DFT results

## Nd₃CuGa₃ in #12
r²SCAN results
remark: 4f moments left out
net magnetic moment μ: 0.00 μB per atom